{"compound": "CsGdS2", "space_group": "P63/mmc", "system": "neutral gadolinium vacancy (V_Gd), supercell of 32 atoms", "method": "PBEsol", "average outward breathing displacement of the defect's nearest neighbours [Å]": 0.208, "max. displacement of host atoms [Å]": 0.216}
{"compound": "PtSeTe", "space_group": "P21/m", "system": "(010) slab, 5.9-Å-thick slab", "method": "r2SCAN", "remark": "doubtful: it includes the strain energy of another functional's geometry", "specific surface energy [J m⁻²]": 0.81}
{"compound": "K3TaSeTe3", "space_group": "R3m", "system": "neutral Ta vacancy, 32-atom cell, from the pure elements", "method": "HSE06", "defect formation energy [eV]": 3.17}
{"compound": "MgHgZnS3", "space_group": "Imm2", "system": "(010) slab, 6.0-Å-thick slab", "method": "HSE06", "specific surface energy [J m⁻²]": 0.45}
{"compound": "LaIrAs2", "space_group": "R-3m", "system": "(11-20) surface, 8.1 Å film", "method": "GAM", "remark": "doubtful: it includes the strain energy of another functional's geometry", "specific surface energy [J m⁻²]": 0.66}
{"compound": "ScHfCo2", "space_group": "P4/mmm", "system": "(110) slab, 6.6-Å-thick slab", "method": "r2SCAN", "spin polarisation near the Fermi level [%]": -5.00, "largest atomic spin magnetic moment [Bohr magnetons]": 1.372}
{"compound": "Au6CuSn12", "space_group": "R-3", "system": "(11-20) slab, 12.1-Å-thick slab", "method": "r2SCAN", "average DOS within approximately ±0.2 eV of the Fermi level [states/eV per atom]": 0.434}
{"compound": "Fe2Pt5Ni3", "space_group": "P4/mmm", "method": "HISS", "calculated band gap [eV]": 0.00}
{"compound": "CuIrCl6", "space_group": "C2/m", "system": "neutral iridium vacancy (V_Ir), 32 atoms per supercell, pure elements as reference", "method": "optB88-vdW", "remark": "doubtful: it includes the strain energy of another functional's geometry", "defect formation energy [eV]": 3.77}
{"compound": "CaO2", "space_group": "Immm", "system": "(001) slab, 9.1-Å-thick slab", "method": "optB88-vdW", "specific surface energy [J m⁻²]": 0.97}
{"compound": "Ge6SSeTe4", "space_group": "P1", "system": "substitutional arsenic on the selenium site (As_Se), 1 out of 4", "method": "r2SCAN", "calculated largest Eg near the Fermi energy [eV]": 0.332, "calculated energy separation between the highest filled and lowest empty states [eV]": 0.000}
{"compound": "Sn", "space_group": "Cmcm", "observed": "Sn (I41/amd): bulk modulus = 58.2 GPa (cast)", "method": "r2SCAN", "bulk modulus B0 [GPa]": 37}
{"compound": "Ga2AlNAs2", "space_group": "Cm", "system": "(010) slab, 3.7-Å-thick slab", "method": "PBEsol", "specific surface energy [J m⁻²]": 0.53}
{"compound": "Rb2OsF6", "space_group": "Fm-3m", "method": "r²SCAN+D3(BJ)-ATM", "remark": "doubtful: the run may have ended in a false, metastable or unconverged electronic or spin state", "average DOS within approximately ±0.4 eV of the Fermi level [states/eV per atom]": 0.465}
{"compound": "CoBiAsO5", "space_group": "P-1", "system": "substitutional magnesium on the bismuth site (Mg_Bi), 1 out of 4", "method": "r2SCAN", "unit cell dimension a [Å]": 5.199, "lattice parameter b [Å]": 6.750, "c lattice constant [Å]": 6.768, "⟨d⟩ from the doped site to its 5 NNs [Å]": 2.069, "per-atom volume change ΔV/V0 [%]": -3.051}
{"compound": "hexagonal Gd2O3", "space_group": "P-3m1", "system": "substitutional titanium on the gadolinium site (Ti_Gd), 1 out of 12", "method": "PBEsol", "substitution energy E_sub [eV]": 2.37}
{"compound": "In3Al3NP5", "space_group": "P3m1", "system": "Fe substituting for Al (site 1 of 3), 1 in 9", "method": "r2SCAN", "substitution energy E_sub [eV]": 2.12}
{"compound": "Hf4MnRh3", "space_group": "P4/mmm", "system": "substitutional platinum on the rhodium site (Pt_Rh) (next to 8 Hf and 6 Rh), 1 out of 12", "method": "BEEF-vdW", "average DOS within approximately ±0.4 eV of the Fermi level [states/eV per atom]": 0.723}
{"compound": "Ru2NiAl2", "space_group": "I4mm", "system": "(110) slab, 4.2-Å-thick slab", "method": "PBEsol", "calculated band gap [eV]": 0.00}
{"compound": "Ta2WSe2Te4", "space_group": "P3m1", "system": "neutral tantalum-on-tellurium antisite defect (Ta_Te) (site 3 of 4), 36 atoms per supercell, pure elements as reference", "method": "rVV10", "defect formation energy [eV]": 2.35}
{"compound": "Mg2Si", "space_group": "Fm-3m", "system": "(311) surface, 17.2 Å film", "observed": "bulk Mg2Si (Fm-3m): band gap = 0.78 eV (0 K)", "method": "LDA", "calculated band gap [eV]": 0.00}
{"compound": "α-Zn3V2O8", "system": "substitutional iron on the zinc site (Fe_Zn) (site 1 of 2), 1 out of 6", "method": "r2SCAN", "calculated energy separation between the highest filled and lowest empty states [eV]": 0.523}
{"compound": "PbO2", "space_group": "Pnma", "system": "Y substituting for Pb, 1 in 8", "method": "HSE06", "remark": "doubtful: a missing or small moment may come from starting with too little spin, or none", "substitution energy E_sub [eV]": -5.23}
{"compound": "W3MoS3Se5", "space_group": "P3m1", "method": "PBE0", "calculated largest Eg near the Fermi energy [eV]": 1.638, "calculated energy separation between the highest filled and lowest empty states [eV]": 1.638}
{"compound": "In3Au3PdSn2", "space_group": "P3m1", "system": "neutral indium vacancy (V_In) (4-fold site), 36 atoms per supercell, pure elements as reference", "method": "HSE06", "remark": "doubtful: it includes the strain energy of another functional's geometry", "defect formation energy [eV]": 0.84}
{"compound": "InGa3As4", "space_group": "Pm", "system": "substitutional germanium on the arsenic site (Ge_As) (site 3 of 4), 1 out of 16", "method": "HSE06", "substitution energy E_sub [eV]": 1.64}
{"compound": "MoPAs", "space_group": "C2/m", "system": "(110) slab, 11.8-Å-thick slab", "method": "HSE12", "work function [eV]": 4.85}
{"compound": "AgCd", "space_group": "Pm-3m", "method": "rSCAN", "average DOS within approximately ±0.4 eV of the Fermi level [states/eV per atom]": 0.248}
{"compound": "Zn3STe2", "space_group": "C222", "system": "substitutional aluminum on the zinc site (Al_Zn) (next to 4 Te), 1 out of 12", "method": "r2SCAN", "remark": "doubtful", "total spin magnetic moment of the cell [Bohr magnetons]": 0.176, "largest atomic spin magnetic moment [Bohr magnetons]": 0.031}
{"compound": "BaRh2In5", "space_group": "Immm", "system": "(010) surface, 15.6 Å film", "method": "r2SCAN", "specific surface energy [J m⁻²]": 0.88}
{"compound": "BaO6Br2", "space_group": "C2/c", "system": "(110) slab, 12.3-Å-thick slab", "method": "r2SCAN", "valence band maximum below the vacuum level [eV]": 6.92}
{"compound": "GeAs2Te4", "space_group": "R-3m", "system": "nanosheet, 1 layer thick", "method": "r2SCAN", "directionally averaged hole effective mass (harmonic mean) [m₀]": 0.277}